Simulation summary

monoclinic Ga6AlAs4Sb3 (Cm), point defect Si(Sb) (site 3 of 3), 1 in 9 | DFT (PBEsol) | ΔE_sub: 0.47 eV
rhombohedral GaAlAsSb (R3m) | DFT (PBEsol) | formation energy: -0.21 eV/atom
TiNb2Mo4Al (R-3m), neutral Al-on-Mo antisite (14-fold site), 32-atom cell, from the pure elements | MS1 (remark: doubtful: it includes the strain energy of another functional's geometry) | formation enthalpy: -0.58 eV
monoclinic LaTaO4 (P21/c), point defect Mo(Ta), 1 in 4 | DFT (PBEsol) | total spin moment per cell: 0.999 μB | maximum local spin moment: 0.712 μB
hexagonal BaCu2Si (10-10) (P63/mmc), 7.2 Å film | MACE-MPA-0 (machine-learned potential) | surface energy per unit area: 0.90 J m⁻²
trigonal VMo3Ga2C2 (P3m1) | r2SCAN meta-GGA | atomic volume: 12.8 Å^3/atom
rhombohedral SrLaTeSe (11-20) (R3m), 8.8 Å film | HSE06 hybrid DFT | calculated E_gap: 0.00 eV
orthorhombic Si2CGe (Pmc21) | r2SCAN meta-GGA | unit-cell parameter a: 3.454 Å | b-axis length: 6.091 Å | unit-cell edge length c: 11.43 Å